Simulation summary

compound  case  functional  distance from the Pd atom to its nearest neighbour, Se (charge 0) [Å]
2H-molybdenum diselenide  Pd at an interstitial site (Pd_i)  r²SCAN+rVV10  2.32